DFT results

r2SCAN meta-GGA run on PdKGe (#129) finished: mean atomic volume = 25 Å³/atom